First-principles data

a-SiOₓ (x = 1.5, Si44O66 model), reaction Si-O + H2 → Si-H + H-O of one molecule with one Si-O bond, lowest found in a search over such bonds; rev-vdW-DF2 on r2SCAN+rVV10 geometries (remark: the same calculation in r2SCAN+rVV10 missed its lab check on reaction energies; the glass is a bond-switching model); energy of reaction from the separated gas molecule and glass, negative when energetically favored 0.62 eV
otherwise clean Si(001)-2×1 with an in-plane strain of −1.5%, reaction SiH2Cl* → SiHCl* + H* (decomposition of an adsorbed fragment; the group's H moves to a surface Si atom that is three or more bonds from its site, and its Si atom bonds to a surface Si atom that is two bonds from its site) at the two atoms of one dimer (Si-SiH2Cl and Si-Cl), 2.29 nm² cell; RPBE//r2SCAN+rVV10 (remark: not checked against measurements; a bare dimer is flat rather than buckled in some state; the reference surface relaxed to a lower form); net energy change on reaction, ΔE -0.14 eV; reaction energy for forming the product at the most favorable site found -0.83 eV
bare In0.5Ga0.5As(110), etch step (*As)2(*AsBr)InBr → the surface without it + InBr(g) (InBr leaving; once the site has reacted with 1 Br2), 1.46 nm² cell; rev-vdW-DF2//r2SCAN+rVV10 (remark: not checked against measurements; the alloy is an ordered stand-in); ΔE_rxn (to separated products) 1.95 eV; desorption energy (E_des) of the gas-phase product 0.93 eV
CH3CHCH2* → CH3CCH2* + H* on the Al-terminated NiAl(100) surface; RPBE//rev-vdW-DF2 (remark: not checked against measurements); reaction energy E_rxn, non-interacting separate adsorbates 0.25 eV
the reaction Si2H6* → SiH3SiH2* + H* on Mo(321) precovered with 5.4 Si per nm², 1.11 nm² cell; optB88-vdW//rev-vdW-DF2 (remark: not checked against measurements; an adsorbate has partly split; it may split as it lands; a bond is so stretched that an adsorbate may be little more than its pieces); reaction energy E_rxn, non-interacting separate adsorbates -0.68 eV
reaction Ti(CH3)Cl3* + Si* → Ti(CH3)Cl2* + SiCl* on Si/Ti-terminated C54-TiSi2(131) (axes a < b < c); r2SCAN+rVV10//rev-vdW-DF2 (remark: this method puts whole depositions too far uphill); reaction energy E_rxn, non-interacting separate adsorbates -0.04 eV
SiH2I2(ads) → SiH2I(ads) + I(ads) on WSi2(112) (tetragonal, Si termination, O precoverage 12.9 nm⁻²), 1.24 nm² cell; rev-vdW-DF2 (remark: not checked against measurements; the surface itself rearranges; it may split as it lands; may include a further rebuilding of the surface); reaction energy E_rxn, non-interacting separate adsorbates -0.07 eV
H-elimination step cyclo[CCHCHCHCHCH]* → cyclo[CCCHCHCHCH]* + H* on an Pt(111) slab; r2SCAN+rVV10//rev-vdW-DF2 (remark: not checked against measurements); reaction energy E_rxn, non-interacting separate adsorbates 0.18 eV
amorphous phase of GeSe, reaction Ge-Ge + HCl → Ge-Cl + H-Ge of one molecule with one Ge-Ge bond, at one 2.47 Å bond picked as typical, with the attacked Ge bonded to 2 Se and 2 Ge, and the leaving Ge to 2 Se and 2 Ge at angles of 91°, 102° and 151° to the bond; r2SCAN on r2SCAN+rVV10 geometries (remark: the same calculation in r2SCAN+rVV10 missed its lab check on reaction energies; a learned potential made the glass); energy of reaction from the separated gas molecule and glass, negative when energetically favored 1.63 eV
OH-terminated α-Al2O3(0001) with a bridging-OH coverage of 15.3 per nm², reaction O-AlMeCl* + O3 → O-AlCl(OOOMe)* (oxidant's insertion; following O-H* + AlMe2Cl → O-AlMeCl* + CH4; the grafted Al is bonded to one O and two OH of the surface), 1.37 nm² cell; rev-vdW-DF2//r2SCAN+rVV10 (remark: not checked against measurements); ΔE_rxn from the separated reactants to the product -3.31 eV; reaction energy at the most stable site found, from separated reactants to product -3.48 eV
amorphous phase of Si4O5N2, reaction Si-O + H2 → Si-H + H-O of one molecule with one Si-O bond, lowest found in a search over such bonds; rev-vdW-DF2 on r2SCAN+rVV10 geometries (remark: the same calculation in r2SCAN+rVV10 missed its lab check on reaction energies; a learned potential made the glass); energy of reaction from the separated gas molecule and glass, negative when energetically favored -0.06 eV
the reaction SiH3OCH(CH3)2* → CH3CH(CH3)O* + SiH3* on Si/Ti-terminated Ti5Si3(0001); r2SCAN+rVV10//rev-vdW-DF2 (remark: not checked against measurements; run without spin, with rev-vdW-DF2's change with spin added; the program warned about an electronic state); reaction energy E_rxn, non-interacting separate adsorbates -1.31 eV